DFT results

## H–Si(100)(2×1) with one Si–H bond per dimer atom, band of the skeletal bend at CH bonded to two C and Ru (mixed with the antisymmetric Ru-C stretch of CH bonded to two C and Ru; 2 modes per cell) at the reacting site after the step Si-H* + RuCp2 → Si-Ru(C5H5)* + CpH, 1.2 nm² cell
rev-vdW-DF2 results
remark: not checked against measurements; the product may have lower forms
infrared intensity per cell for polarization perpendicular to the surface: 0.9 km/mol

## α-cristobalite SiO2(101) with 4.9 single silanols per nm², band of the Si-O stretch of OH bonded to Si (mixed with the motion of the slab's own bonds; bend of OH bonded to Si; 2 modes per cell) at the reacting site after the step O-H* + SiH2I2 → O-SiH2I* + HI, 1.6 nm² cell
rev-vdW-DF2 results
remark: not checked against measurements; the product may have lower forms
infrared intensity per cell for polarization perpendicular to the surface: 50 km/mol